Simulation summary

Formula; Space group; Method; Remark; net spin moment [μ_B/atom]
NaLi2Sb; Pmm2; r²SCAN; -; 0.00
Na5NbO5; C2/c; r²SCAN; -; 0.00
TaIrSi; Pnma; r²SCAN; -; 0.00
Li4(CN2)F2; Pmna; HSE; -; 0.00
Ta2Ge; I4/mcm; r²SCAN+rVV10; -; 0.00
Mg2TiRu2; I4/mmm; GGA-PBEsol; -; 0.00
Mo2Ga3B2; Cmmm; r²SCAN; -; 0.00
LaThPt2Si2; P-6m2; GGA-PBEsol; -; 0.00
ReBe2; Fd-3m; GGA-PBEsol; -; 0.00
Li2PbF4; I-42m; r²SCAN; -; 0.00
Nd14Ti15O39S12; Cmm2; r²SCAN; 4f moments left out; 0.00
Li2HfP2; P-3m1; r²SCAN+rVV10; -; 0.00
LiOH; P4/nmm; r²SCAN+D4; -; 0.00
PbV2O6; Cm; r²SCAN+rVV10; -; 0.00
Cu3Au-type Zr3In; -; GGA-PBE; -; 0.00
Li15Mg6Cu15Sb4; P-3m1; GGA-PBEsol; -; 0.00